Relaxed structures from a DFT study of NiCl2 adsorbed on Ni/Si-terminated NiSi(111) precovered with 6.9 Cl per nm²

They can include metastable forms and reference structures, such as a clean host or a free molecule. Learned potentials proposed many of the starting structures, and made any amorphous part.

A slab (Cl10Ni43Si48), relaxed in rev-vdW-DF2 with the first 51 atoms held:
101
Lattice="12.2077 0 0 -3.6401 9.4845 0 0 0 25" pbc="T T F"
Si 10.925 0.632 6
Si 5.643 3.794 6
Si 0.36 6.955 6
Ni 10.224 2.833 6.214
Ni 4.942 5.995 6.214
Ni -0.341 9.156 6.214
Si 5.426 0.475 6.349
Si 0.144 3.637 6.349
Si 7.069 6.798 6.349
Si 1.746 1.488 6.425
Si 8.671 4.65 6.425
Si 3.389 7.811 6.425
Ni 3.874 2.291 6.56
Ni -1.409 5.453 6.56
Ni 5.516 8.614 6.56
Si 8.455 1.331 6.774
Si 3.172 4.492 6.774
Si -2.11 7.654 6.774
Ni 6.365 2.25 7.511
Ni 1.083 5.412 7.511
Ni 8.008 8.573 7.511
Ni -0.119 1.743 7.78
Ni 6.806 4.905 7.78
Ni 1.523 8.066 7.78
Si 9.998 2.662 8.517
Si 4.716 5.824 8.517
Si -0.567 8.985 8.517
Ni 2.372 1.702 8.731
Ni 9.297 4.863 8.731
Ni 4.015 8.025 8.731
Si 6.102 0.357 8.942
Si 4.499 2.505 8.866
Si 0.82 3.518 8.942
Si -0.783 5.667 8.866
Si 7.745 6.68 8.942
Si 6.142 8.828 8.866
Ni 8.229 1.16 9.077
Ni 2.947 4.321 9.077
Ni -2.336 7.483 9.077
Si 0.603 0.2 9.291
Si 7.528 3.361 9.291
Si 2.246 6.522 9.291
Ni 10.721 1.119 10.028
Ni 5.438 4.28 10.028
Ni 0.156 7.441 10.028
Ni 4.236 0.612 10.296
Ni -1.046 3.773 10.296
Ni 5.879 6.934 10.296
Si 2.147 1.531 11.033
Si 9.072 4.692 11.033
Si 3.789 7.854 11.033
Ni 8.345 6.918 11.219
Ni 6.704 0.583 11.26
Ni 1.424 3.742 11.266
Si 8.84 1.374 11.425
Si 5.178 2.4 11.377
Si 3.568 4.536 11.39
Si -0.137 5.567 11.37
Si -1.725 7.698 11.388
Si 6.753 8.725 11.432
Ni 0.365 0.011 11.518
Ni 7.327 3.213 11.598
Ni 2.031 6.375 11.61
Si -0.343 2.214 11.809
Si 6.596 5.4 11.764
Si 1.332 8.556 11.756
Ni 9.754 3.109 12.725
Ni 4.444 6.26 12.716
Ni -0.813 9.413 12.67
Ni 3.336 2.6 12.796
Ni -2.004 5.797 12.81
Ni 4.89 8.979 12.912
Ni 5.751 2.491 13.541
Ni 0.423 5.644 13.526
Si 1.349 3.549 13.612
Si 8.221 6.676 13.57
Ni 7.374 8.835 13.591
Si -2.751 9.438 13.825
Ni 6.489 5.009 13.909
Ni 1.238 8.108 13.903
Ni -0.413 1.919 14.031
Si 7.853 2.99 13.995
Si 2.549 6.029 13.975
Si -1.024 7.445 14.095
Si 6.801 0.477 14.176
Si 4.311 0.88 14.166
Si 9.591 1.141 14.205
Si 4.285 4.236 14.188
Si -1.132 4.182 14.273
Si 5.838 7.275 14.264
Ni 2.043 1.672 14.734
Cl 7.566 4.146 15.835
Cl 2.11 7 15.861
Cl -1.473 7.611 16.147
Cl 3.716 1 16.213
Cl 6.781 0.413 16.294
Cl 9.661 1.233 16.296
Cl 0.531 1.836 16.27
Cl 4.058 4.227 16.286
Cl -1.407 4.436 16.3
Cl 5.644 7.31 16.323

A slab (Cl10Ni43Si48), relaxed in rev-vdW-DF2 with the first 51 atoms held:
101
Lattice="12.2077 0 0 -3.6401 9.4845 0 0 0 25" pbc="T T F"
Si 10.925 0.632 6
Si 5.643 3.794 6
Si 0.36 6.955 6
Ni 10.224 2.833 6.214
Ni 4.942 5.995 6.214
Ni -0.341 9.156 6.214
Si 5.426 0.475 6.349
Si 0.144 3.637 6.349
Si 7.069 6.798 6.349
Si 1.746 1.488 6.425
Si 8.671 4.65 6.425
Si 3.389 7.811 6.425
Ni 3.874 2.291 6.56
Ni -1.409 5.453 6.56
Ni 5.516 8.614 6.56
Si 8.455 1.331 6.774
Si 3.172 4.492 6.774
Si -2.11 7.654 6.774
Ni 6.365 2.25 7.511
Ni 1.083 5.412 7.511
Ni 8.008 8.573 7.511
Ni -0.119 1.743 7.78
Ni 6.806 4.905 7.78
Ni 1.523 8.066 7.78
Si 9.998 2.662 8.517
Si 4.716 5.824 8.517
Si -0.567 8.985 8.517
Ni 2.372 1.702 8.731
Ni 9.297 4.863 8.731
Ni 4.015 8.025 8.731
Si 6.102 0.357 8.942
Si 4.499 2.505 8.866
Si 0.82 3.518 8.942
Si -0.783 5.667 8.866
Si 7.745 6.68 8.942
Si 6.142 8.828 8.866
Ni 8.229 1.16 9.077
Ni 2.947 4.321 9.077
Ni -2.336 7.483 9.077
Si 0.603 0.2 9.291
Si 7.528 3.361 9.291
Si 2.246 6.522 9.291
Ni 10.721 1.119 10.028
Ni 5.438 4.28 10.028
Ni 0.156 7.441 10.028
Ni 4.236 0.612 10.296
Ni -1.046 3.773 10.296
Ni 5.879 6.934 10.296
Si 2.147 1.531 11.033
Si 9.072 4.692 11.033
Si 3.789 7.854 11.033
Ni 6.702 0.595 11.219
Ni 1.422 3.745 11.26
Ni 8.349 6.904 11.266
Si 8.84 1.374 11.389
Si 5.109 2.402 11.432
Si 3.558 4.535 11.425
Si -0.105 5.561 11.377
Si -1.715 7.698 11.391
Si 6.787 8.729 11.37
Ni 7.29 3.173 11.518
Ni 0.388 0.052 11.61
Ni 2.044 6.375 11.598
Si -0.31 2.234 11.756
Si 6.582 5.376 11.808
Si 1.313 8.561 11.764
Ni 9.751 3.09 12.669
Ni 4.471 6.269 12.725
Ni -0.838 9.421 12.717
Ni -1.947 5.762 12.798
Ni 4.921 8.957 12.811
Ni 3.246 2.655 12.913
Ni 0.468 5.653 13.541
Ni 7.347 8.804 13.527
Si 6.579 0.354 13.571
Ni 5.729 2.512 13.591
Si 8.274 6.71 13.612
Si 7.814 3.109 13.826
Ni -0.408 1.784 13.901
Ni 1.208 8.171 13.91
Ni 6.513 5.076 14.029
Si 2.57 6.152 13.995
Si -2.734 9.193 13.974
Si 9.539 1.12 14.098
Si 1.517 3.638 14.178
Si -0.971 4.04 14.165
Si 4.308 4.303 14.207
Si -0.996 7.399 14.187
Si 4.196 0.951 14.265
Si 5.795 7.34 14.274
Ni 8.968 4.83 14.732
Cl 2.288 7.31 15.834
Cl 0.473 0.68 15.859
Cl 9.092 1.283 16.15
Cl -1.568 4.162 16.212
Cl 4.002 0.989 16.325
Cl 1.494 3.579 16.297
Cl 4.372 4.397 16.298
Cl 7.449 4.973 16.264
Cl -1.224 7.389 16.284
Cl 5.529 7.592 16.302

A slab (Cl10Ni43Si48), relaxed in rev-vdW-DF2 with the first 51 atoms held:
101
Lattice="12.2077 0 0 -3.6401 9.4845 0 0 0 25" pbc="T T F"
Si 10.925 0.632 6
Si 5.643 3.794 6
Si 0.36 6.955 6
Ni 10.224 2.833 6.214
Ni 4.942 5.995 6.214
Ni -0.341 9.156 6.214
Si 5.426 0.475 6.349
Si 0.144 3.637 6.349
Si 7.069 6.798 6.349
Si 1.746 1.488 6.425
Si 8.671 4.65 6.425
Si 3.389 7.811 6.425
Ni 3.874 2.291 6.56
Ni -1.409 5.453 6.56
Ni 5.516 8.614 6.56
Si 8.455 1.331 6.774
Si 3.172 4.492 6.774
Si -2.11 7.654 6.774
Ni 6.365 2.25 7.511
Ni 1.083 5.412 7.511
Ni 8.008 8.573 7.511
Ni -0.119 1.743 7.78
Ni 6.806 4.905 7.78
Ni 1.523 8.066 7.78
Si 9.998 2.662 8.517
Si 4.716 5.824 8.517
Si -0.567 8.985 8.517
Ni 2.372 1.702 8.731
Ni 9.297 4.863 8.731
Ni 4.015 8.025 8.731
Si 6.102 0.357 8.942
Si 4.499 2.505 8.866
Si 0.82 3.518 8.942
Si -0.783 5.667 8.866
Si 7.745 6.68 8.942
Si 6.142 8.828 8.866
Ni 8.229 1.16 9.077
Ni 2.947 4.321 9.077
Ni -2.336 7.483 9.077
Si 0.603 0.2 9.291
Si 7.528 3.361 9.291
Si 2.246 6.522 9.291
Ni 10.721 1.119 10.028
Ni 5.438 4.28 10.028
Ni 0.156 7.441 10.028
Ni 4.236 0.612 10.296
Ni -1.046 3.773 10.296
Ni 5.879 6.934 10.296
Si 2.147 1.531 11.033
Si 9.072 4.692 11.033
Si 3.789 7.854 11.033
Ni 6.715 0.597 11.202
Ni 8.357 6.883 11.205
Ni 1.415 3.738 11.321
Si 8.853 1.367 11.377
Si 5.119 2.402 11.422
Si 3.563 4.541 11.43
Si -0.111 5.558 11.369
Si -1.712 7.69 11.411
Ni 7.291 3.17 11.522
Si 6.812 8.712 11.481
Ni 2.047 6.37 11.611
Ni -3.247 9.472 11.574
Si 1.348 8.563 11.732
Si -0.328 2.207 11.75
Si 6.574 5.383 11.81
Ni 9.698 3.129 12.647
Ni 4.465 6.286 12.73
Ni -1.974 5.795 12.809
Ni 4.936 8.966 12.839
Ni -0.784 9.391 12.75
Ni 3.263 2.64 12.905
Ni 0.516 5.538 13.511
Si 8.192 6.703 13.523
Si 6.61 0.408 13.551
Ni 5.696 2.542 13.598
Ni 7.445 8.916 13.689
Si 1.03 0.545 13.796
Si 7.773 3.163 13.832
Ni -0.656 1.964 13.905
Ni 1.298 8.159 13.879
Ni 6.446 5.088 14.03
Si 2.574 6.123 14.021
Si -0.86 7.378 14.038
Si 9.36 1.189 14.132
Si 1.352 3.369 14.081
Si -1.093 4.172 14.222
Si 4.248 0.933 14.279
Si 4.267 4.288 14.26
Si 5.813 7.378 14.278
Ni 8.897 4.906 14.761
Cl -0.007 0.093 15.739
Cl 2.276 7.316 15.847
Cl -1.282 7.487 16.079
Cl 9.011 1.337 16.209
Cl 1.358 3.116 16.201
Cl 7.309 4.899 16.241
Cl 4.045 0.947 16.334
Cl -1.63 4.276 16.285
Cl 5.531 7.599 16.312
Cl 4.156 4.396 16.353

A slab (Cl10Ni43Si48), relaxed in rev-vdW-DF2 with the first 51 atoms held:
101
Lattice="12.2077 0 0 -3.6401 9.4845 0 0 0 25" pbc="T T F"
Si 10.925 0.632 6
Si 5.643 3.794 6
Si 0.36 6.955 6
Ni 10.224 2.833 6.214
Ni 4.942 5.995 6.214
Ni -0.341 9.156 6.214
Si 5.426 0.475 6.349
Si 0.144 3.637 6.349
Si 7.069 6.798 6.349
Si 1.746 1.488 6.425
Si 8.671 4.65 6.425
Si 3.389 7.811 6.425
Ni 3.874 2.291 6.56
Ni -1.409 5.453 6.56
Ni 5.516 8.614 6.56
Si 8.455 1.331 6.774
Si 3.172 4.492 6.774
Si -2.11 7.654 6.774
Ni 6.365 2.25 7.511
Ni 1.083 5.412 7.511
Ni 8.008 8.573 7.511
Ni -0.119 1.743 7.78
Ni 6.806 4.905 7.78
Ni 1.523 8.066 7.78
Si 9.998 2.662 8.517
Si 4.716 5.824 8.517
Si -0.567 8.985 8.517
Ni 2.372 1.702 8.731
Ni 9.297 4.863 8.731
Ni 4.015 8.025 8.731
Si 6.102 0.357 8.942
Si 4.499 2.505 8.866
Si 0.82 3.518 8.942
Si -0.783 5.667 8.866
Si 7.745 6.68 8.942
Si 6.142 8.828 8.866
Ni 8.229 1.16 9.077
Ni 2.947 4.321 9.077
Ni -2.336 7.483 9.077
Si 0.603 0.2 9.291
Si 7.528 3.361 9.291
Si 2.246 6.522 9.291
Ni 10.721 1.119 10.028
Ni 5.438 4.28 10.028
Ni 0.156 7.441 10.028
Ni 4.236 0.612 10.296
Ni -1.046 3.773 10.296
Ni 5.879 6.934 10.296
Si 2.147 1.531 11.033
Si 9.072 4.692 11.033
Si 3.789 7.854 11.033
Ni 1.447 3.768 11.205
Ni 8.357 6.92 11.211
Ni 6.706 0.595 11.295
Si 8.843 1.389 11.418
Si 5.164 2.403 11.438
Si 3.578 4.543 11.411
Si -0.133 5.564 11.399
Si -1.722 7.704 11.396
Si 6.792 8.726 11.385
Ni 0.375 0.057 11.578
Ni 7.321 3.22 11.63
Ni 2.031 6.367 11.572
Si -0.294 2.257 11.745
Si 6.593 5.409 11.764
Si 1.287 8.549 11.779
Ni 9.732 3.136 12.711
Ni -0.89 9.429 12.719
Ni 3.294 2.624 12.842
Ni -1.998 5.79 12.83
Ni 4.412 6.247 12.781
Ni 4.928 8.916 12.82
Si 6.49 0.202 13.631
Ni 5.762 2.441 13.63
Si 1.316 3.545 13.553
Ni 0.436 5.685 13.562
Si 8.23 6.694 13.551
Ni 7.357 8.826 13.553
Ni -0.451 1.892 13.887
Ni 6.469 5.035 13.913
Ni 1.099 8.17 13.932
Si 7.872 3.142 14.038
Si 2.517 6.282 13.998
Si -2.767 9.421 13.981
Si 9.57 1.145 14.084
Si 4.288 4.233 14.168
Si -1.1 7.422 14.177
Si 4.108 0.966 14.268
Si -1.069 4.137 14.255
Si 5.832 7.287 14.273
Ni 7.584 1.261 15.273
Cl 0.601 1.042 15.842
Cl 7.709 4.449 15.838
Cl 2.16 7.259 15.899
Cl 3.903 4.304 16.229
Cl -1.536 7.446 16.236
Cl 3.689 1.009 16.266
Cl 9.624 1.227 16.292
Cl -1.107 4.213 16.325
Cl 5.622 7.362 16.324
Cl 6.647 0.712 17.131

A slab (Cl8Ni42Si48), relaxed in rev-vdW-DF2 with the first 51 atoms held:
98
Lattice="12.2077 0 0 -3.6401 9.4845 0 0 0 25" pbc="T T F"
Si 10.925 0.632 6
Si 5.643 3.794 6
Si 0.36 6.955 6
Ni 10.224 2.833 6.214
Ni 4.942 5.995 6.214
Ni -0.341 9.156 6.214
Si 5.426 0.475 6.349
Si 0.144 3.637 6.349
Si 7.069 6.798 6.349
Si 1.746 1.488 6.425
Si 8.671 4.65 6.425
Si 3.389 7.811 6.425
Ni 3.874 2.291 6.56
Ni -1.409 5.453 6.56
Ni 5.516 8.614 6.56
Si 8.455 1.331 6.774
Si 3.172 4.492 6.774
Si -2.11 7.654 6.774
Ni 6.365 2.25 7.511
Ni 1.083 5.412 7.511
Ni 8.008 8.573 7.511
Ni -0.119 1.743 7.78
Ni 6.806 4.905 7.78
Ni 1.523 8.066 7.78
Si 9.998 2.662 8.517
Si 4.716 5.824 8.517
Si -0.567 8.985 8.517
Ni 2.372 1.702 8.731
Ni 9.297 4.863 8.731
Ni 4.015 8.025 8.731
Si 6.102 0.357 8.942
Si 4.499 2.505 8.866
Si 0.82 3.518 8.942
Si -0.783 5.667 8.866
Si 7.745 6.68 8.942
Si 6.142 8.828 8.866
Ni 8.229 1.16 9.077
Ni 2.947 4.321 9.077
Ni -2.336 7.483 9.077
Si 0.603 0.2 9.291
Si 7.528 3.361 9.291
Si 2.246 6.522 9.291
Ni 10.721 1.119 10.028
Ni 5.438 4.28 10.028
Ni 0.156 7.441 10.028
Ni 4.236 0.612 10.296
Ni -1.046 3.773 10.296
Ni 5.879 6.934 10.296
Si 2.147 1.531 11.033
Si 9.072 4.692 11.033
Si 3.789 7.854 11.033
Ni 6.7 0.587 11.227
Ni 1.415 3.747 11.275
Ni 8.347 6.896 11.307
Si 8.833 1.345 11.395
Si 5.119 2.397 11.436
Si 3.56 4.537 11.404
Si -0.093 5.569 11.371
Si -1.702 7.672 11.407
Si 6.808 8.717 11.361
Ni 7.288 3.155 11.5
Ni 0.427 0.023 11.613
Ni 2.055 6.369 11.591
Si -0.289 2.198 11.734
Si 6.589 5.363 11.81
Si 1.315 8.562 11.79
Ni 9.746 3.072 12.59
Ni 4.48 6.295 12.699
Ni -0.822 9.44 12.664
Ni -1.936 5.714 12.805
Ni 4.964 8.949 12.836
Ni 3.253 2.618 12.905
Ni 0.506 5.652 13.546
Ni 7.438 8.744 13.492
Si 6.598 0.299 13.585
Ni 5.815 2.482 13.56
Si 8.26 6.544 13.678
Si 7.876 3.368 13.784
Ni -0.194 1.695 13.897
Si -0.798 3.909 13.854
Ni 1.147 8.152 13.937
Si 9.724 1.131 13.985
Si 4.252 4.324 14.013
Ni 6.437 5.084 14.044
Si 2.596 6.239 14.009
Si -2.646 9.026 14.016
Si 4.235 0.945 14.248
Si 1.663 3.729 14.264
Si -1.019 7.24 14.321
Si 5.861 7.354 14.279
Cl 0.668 0.661 15.864
Cl 2.384 7.343 15.877
Cl 9.344 1.526 16.028
Cl 5.044 4.415 16.035
Cl 4.028 0.972 16.318
Cl 5.718 7.641 16.329
Cl 1.655 3.734 16.381
Cl -1.274 6.899 16.391
